Simulation summary

1. pair of neutral Na and Hf atoms in vacuum, lowest state found, E(AB) − E(A) − E(B): scalar-relativistic Hartree-Fock (remark: not checked against measurements; lacks spin-orbit coupling, which matters here) interaction potential at an internuclear distance of 1.5 Å 14.84 eV, interaction potential at an internuclear distance of 1.6 Å 10.59 eV, interaction potential at an internuclear distance of 1.8 Å 5.755 eV, interaction potential at an internuclear distance of 2 Å 3.373 eV, interaction potential at an internuclear distance of 2.2 Å 2.068 eV, interaction potential at an internuclear distance of 2.4 Å 1.316 eV
2. the gas-phase dissociative ionization e⁻ + Ta(NtBu)H2 → TaH2⁺ + NtBu + 2 e⁻: ωB97M-V//ωB97X-D3(BJ) (remark: not checked against measurements) thermodynamic threshold (T = 0 K) 13.65 eV